First-principles data

transition-state theory on r2SCAN+rVV10 gives ethanethiol adsorbed on bare W(110) (1.13 nm² cell, gas at 10 Pa) a log10 of the equilibrium fractional coverage by the intact molecule, ignoring reactions (250 °C) of 0.0.

transition-state theory on r2SCAN+rVV10 predicts that isopropoxodimethylaluminium adsorbed on a full inhibitor layer of (dimethylamino)trimethylsilane (bound by SiMe3(NMe2) + H* → SiC3H9* + C2H7N; 2.7 per nm²), less one molecule per cell, on amorphous Al2O3 with 7.2 OH per nm² (1.11 nm² cell, gas at 10 Pa) (remark: not checked against measurements; one patch of a glass that a learned potential made; the slab has a lower form; with estimated vibrations) has a log10 of the equilibrium fractional coverage by the intact molecule, ignoring reactions (250 °C) of 0.0.

transition-state theory on rev-vdW-DF2//r2SCAN+rVV10 predicts that tetrakis(dimethylamido)hafnium adsorbed on a full inhibitor layer of benzotriazole (bound by benzotriazole → C6H4N3* + ½ H2; 4.7 per nm²), less one molecule per cell, on bare Cu(111) surface (1.48 nm² periodic slab, gas held at 10 Pa) (remark: not checked against measurements; with estimated vibrations) has a log10 of the equilibrium fractional coverage by the intact molecule, ignoring reactions (250 °C) of -10.9.

transition-state theory on rev-vdW-DF2//r2SCAN+rVV10 predicts that HfCl4 adsorbed on a full inhibitor layer of acetic acid (bound by AcOH → C2H3O2* + ½ H2; 7.6 per nm²) on bare Ru(0001) surface (1.57 nm² periodic slab, gas held at 10 Pa) (remark: not checked against measurements; with estimated vibrations) has a log10 of the equilibrium fractional coverage by the intact molecule, ignoring reactions (250 °C) of -10.5.

transition-state theory on HSE06-D3(BJ)//r2SCAN+rVV10 predicts that (diethylamino)trimethylsilane adsorbed on amorphous SiO2 surface bearing 4.1 OH groups per nm² (1.45 nm² periodic slab, gas held at 10 Pa) (remark: not checked against measurements; one patch of a glass that a learned potential made; the slab has a lower form) has a log10 of the equilibrium fractional coverage by the intact molecule, ignoring reactions (250 °C) of -4.6.

transition-state theory on optB88-vdW//r2SCAN+rVV10 predicts that MoO2Cl2 adsorbed on a full inhibitor layer of pivalic acid (bound by tBuCOOH → C5H9O2* + ½ H2; 3.9 per nm²), less one molecule per cell, on pristine TiN(100) (1.78 nm² periodic slab, gas held at 10 Pa) (remark: not checked against measurements; it binds more strongly between the inhibitors; the adsorbed precursor is ionized, so this holds only at about one per cell; with estimated vibrations) has a log10 of the equilibrium fractional coverage by the intact molecule, ignoring reactions (400 °C) of -7.4.

transition-state theory on r2SCAN+rVV10 predicts that MoO2Cl2 adsorbed on a full inhibitor layer of (dimethylamino)trimethylsilane (bound by SiMe3(NMe2) + H* → SiC3H9* + C2H7N; 2.5 per nm²) on amorphous HfO2 surface bearing 6.7 OH groups per nm² (1.19 nm² periodic slab, gas held at 10 Pa) (remark: not checked against measurements; one patch of a glass that a learned potential made; with estimated vibrations) has a log10 of the equilibrium fractional coverage by the intact molecule, ignoring reactions (400 °C) of -5.1.

transition-state theory on optB88-vdW//r2SCAN+rVV10 predicts that tetrakis(dimethylamido)hafnium adsorbed on a full inhibitor layer of butanethiol (bound by BuSH → C4H9S* + ½ H2; 5.9 per nm²) on bare Mo(110) surface (1.54 nm² periodic slab, gas held at 10 Pa) (remark: not checked against measurements; with estimated vibrations) has a log10 of the equilibrium fractional coverage by the intact molecule, ignoring reactions (250 °C) of -8.3.

transition-state theory on ωB97M-V//r2SCAN+rVV10 predicts that bis(dimethylamino)dimethylsilane adsorbed on NH2/NH3-terminated AlN(0001), with NH2 on 3/4 and NH3 on 1/4 of the topmost Al atoms (1.00 nm² periodic slab, gas held at 10 Pa) (remark: not checked against measurements; the polar slab has an unscreened field) has a log10 of the equilibrium fractional coverage by the intact molecule, ignoring reactions (250 °C) of -7.9.

transition-state theory on r2SCAN+rVV10 predicts that MoCl5 adsorbed on a full inhibitor layer of benzoic acid (bound by PhCOOH + NH2* → C7H5O2* + NH3; 4.3 per nm²) on amorphous Si3N4 with 4.3×10¹⁴ cm⁻² NH2 and 4.3×10¹⁴ cm⁻² NH (1.16 nm² periodic slab, gas held at 10 Pa) (remark: not checked against measurements; one patch of a glass that a learned potential made; the slab has a lower form; with estimated vibrations) has a log10 of the equilibrium fractional coverage by the intact molecule, ignoring reactions (400 °C) of -8.6.

transition-state theory on rev-vdW-DF2//r2SCAN+rVV10 predicts that MoOCl4 adsorbed on bare Co(0001) surface (0.84 nm² periodic slab, gas held at 10 Pa) (remark: this method missed its lab check on desorption; the adsorbed molecule has a nearly broken bond) has a log10 of the equilibrium fractional coverage by the intact molecule, ignoring reactions (250 °C) of 0.0.

transition-state theory on optB88-vdW//r2SCAN+rVV10 predicts that tetrakis(dimethylamido)hafnium adsorbed on a full inhibitor layer of ethanol (bound by EtOH + OH* → C2H5O* + H2O; 4.1 per nm²), less one molecule per cell, on amorphous TiO2 surface bearing 4.1 OH groups per nm² (1.46 nm² periodic slab, gas held at 10 Pa) (remark: not checked against measurements; one patch of a glass that a learned potential made; with estimated vibrations) has a log10 of the equilibrium fractional coverage by the intact molecule, ignoring reactions (250 °C) of -1.7.

transition-state theory on r2SCAN+rVV10 predicts that HfCl4 adsorbed on a full inhibitor layer of aniline (bound by aniline + OH* → C6H6N* + H2O; 3.8 per nm²) on amorphous RuO2 film on Ru(0001) bearing 3.8 OH/nm² (model of the native oxide on Ru) (1.57 nm² periodic slab, gas held at 10 Pa) (remark: not checked against measurements; one patch of a glass that a learned potential made; with estimated vibrations) has a log10 of the equilibrium fractional coverage by the intact molecule, ignoring reactions (250 °C) of -10.4.

transition-state theory on ωB97M-V//r2SCAN+rVV10 gives tricarbonyl(trimethylenemethane)ruthenium adsorbed on a full inhibitor layer of bis(dimethylamino)dimethylsilane (bound by SiMe2(NMe2)2 + H* → SiC4H12N* + C2H7N; 2.3 per nm²), less one molecule per cell, on hydroxylated monoclinic ZrO2(-111) with 4.5 bridging OH nm⁻² (1.33 nm² periodic slab, gas held at 10 Pa) (remark: not checked against measurements; with estimated vibrations) a log10 of the equilibrium fractional coverage by the intact molecule, ignoring reactions (250 °C) of -3.0.

transition-state theory on HSE06-D3(BJ)//r2SCAN+rVV10 predicts that tetrakis(dimethylamido)hafnium adsorbed on a full inhibitor layer of (dimethylamino)trimethylsilane (bound by SiMe3(NMe2) + H* → SiC3H9* + C2H7N; 3.4 per nm²) on amorphous InGaZnO4 with 6.9 OH per nm² (1.16 nm² cell, gas at 10 Pa) (remark: not checked against measurements; one patch of a glass that a learned potential made; the slab has a lower form; with estimated vibrations) has a log10 of the equilibrium fractional coverage by the intact molecule, ignoring reactions (250 °C) of -9.6.